When a two-dimensional (2D) nanosheet of Se₂W is calculated with PBE, the ionisation energy is 5.10 eV.